Simulation summary

Task: estimate the r2SCAN meta-GGA result for Ni$_6$ZnGa$_8$ (space group R$\bar{3}$).
Answer: lattice parameter a 6.961 Å and unit cell dimension c 14.53 Å

Task: estimate the HSE06 hybrid DFT result for Sr$_2$P$_2$O$_7$ (space group C2/m).
Answer: min. internuclear distance 1.515 Å

Task: estimate the r2SCAN meta-GGA result for a (100)-oriented surface of Mg$_2$C$_3$ (space group C2/m) (t$_{film}$ = 9.3 Å).
Answer: conduction band minimum below the vacuum level 3.01 eV

Task: estimate the r2SCAN meta-GGA result for a neutral Cu-on-Ni antisite (CuNi) (site 6 of 7) in CoNi$_{14}$Cu (space group Amm2) (pure-element reservoirs, 48-atom supercell).
Answer: ΔE$_f$ 0.24 eV

Task: estimate the HSE06 hybrid DFT result for the (110) surface of Fr3FeF6 (space group Fm-3m) (13.5 Å film).
Answer: average nearest-neighbour interatomic distance 2.263 Å, distance between the top and bottom atomic planes of the slab 12.42 Å and min. internuclear distance 1.899 Å

Q: What does PET-OMat-S (machine-learned potential) give for Y$_2$InN (space group Cmcm)?
A: The E$_{form}$ is -1.12 eV atom⁻¹.

Q: What does BEEF-vdW give for a neutral In-site vacancy (VIn) in ZnInF$_5$ (space group C2/c) (pure-element reservoirs, 28-atom supercell) (remark: doubtful: it includes the strain energy of another functional's geometry)?
A: The ΔE$_f$ is 11.82 eV.

Task: estimate the r2SCAN meta-GGA result for a (010)-oriented surface of PdNi$_3$ (space group C2/m) (t$_{film}$ = 7.7 Å).
Answer: mean density of states in a window of roughly ±0.2 eV centred on E$_F$ 0.935 states/eV per atom, near-E$_F$ spin polarization -76.70 % and max. atomic spin moment m$_s$ 1.037 Bohr magnetons

Task: estimate the DFT (PBEsol) result for K$_2$PtI$_2$Br$_2$ (space group Cmmm) (remark: doubtful).
Answer: ε(0) 6.6

Q: What does SevenNet-l3i5 (machine-learned potential) give for Rb$_2$CaZn$_2$Se$_4$ (space group C2/m)?
A: The atomic volume is 29.4 Å³ per atom.

Task: estimate the DFT (PBEsol) result for SrTeF$_6$ (space group C2/m).
Answer: lattice parameter a 10.95 Å, length of lattice vector b 6.337 Å, unit cell dimension c 6.320 Å, crystallographic density D$_x$ 3.055 g/cc, average nearest-neighbour interatomic distance 2.119 Å and lattice angle β of the conventional cell 125.3 °

Q: What does DFT (PBEsol) give for a (100) slab of Cr$_4$Ru (thickness ≈ 10 Å, indexed as {210} in the underlying cubic cell)?
A: The lattice parameter a is 2.837 Å, the length of lattice vector b is 6.409 Å, the average nearest-neighbour interatomic distance is 2.370 Å and the height difference Δz between the highest and lowest atoms is 8.482 Å.

Q: What does r²SCAN-L give for the (110) surface of MgZrRhZn (space group F-43m) (4.5 Å film)?
A: The workfunction is 3.68 eV.

Q: What does Hartree-Fock give for Sb substituting for Cd (SbCd) in Mg$_2$CdZnS$_4$ (space group I$\bar{4}$2m) (substitution level 1/5)?
A: The total magnetic moment per cell is 1 Bohr magnetons and the max. atomic spin moment m$_s$ is 0.390 Bohr magnetons.

Task: estimate the HSE06 hybrid DFT result for a (010)-oriented surface of Rb$_2$SrSn$_2$Se$_4$ (space group C2/m) (t$_{film}$ = 8.4 Å).
Answer: calculated min. direct gap 1.877 eV

Task: estimate the r2SCAN meta-GGA result for a neutral O interstitial in TiNb2Al9 (space group Fmmm) (36-atom cell).
Answer: mean density of states in a window of roughly ±0.4 eV centred on E$_F$ 0.290 states/eV per atom